[Ti(NH<sub>2</sub>O)(OH)(H<sub>2</sub>O)<sub>4</sub>]²⁺ dissolved in water, distorted pentagonal bipyramidal, singlet, ligand bound by 1 O on N and 1 amine N; ligand, in any protonation state: hydroxylamine; ωB97M-V/SMD//B3LYP-D4 with no outer waters; Wiberg bond order from Ti to the ligand's O on N 0.84; Wiberg bond order from Ti to the ligand's amine N 0.53; Wiberg bond order from Ti to hydroxide 1.16; lowest Wiberg bond order from Ti to water 0.32; highest Wiberg bond order from Ti to water 0.38